Within r2SCAN+rVV10, Rh(111) in contact with SrSnO3(001) (remark: the interface didn't stay intact; this method failed a lab check: a work of adhesion's change between two substrates) is found to have a W_sep of 1.93 J/m^2, an adhesion work (no more than twice the surface energy of the metal) of 1.93 J/m^2 and a Young's contact angle of 106 °. RbTbSe2(10-14) (R-3m)/ZrO2(110) (P21/c) was studied in r2SCAN+rVV10, where its W_sep equals 0.71 J/m^2, its shortest film–substrate distance equals 2.23 Å and its interfacial dipole shift equals 0.05 eV.